- bare TiN(100), (benzene)(1,3-cyclohexadiene)ruthenium adsorbed on a full inhibitor layer of bis(dimethylamino)dimethylsilane (bound by SiMe2(NMe2)2 → SiC4H12N* + C2H6N*; 1.1 per nm²), less one molecule per cell,, 1.78 nm² cell: r²SCAN+rVV10 nearest-neighbour distance from the molecule's H to surface Ti 2.33 Å, vertical distance of the precursor's Ru above the undisturbed layer's highest heavy atom 1.4 Å, Q_Bader(adsorbate) -0.06 e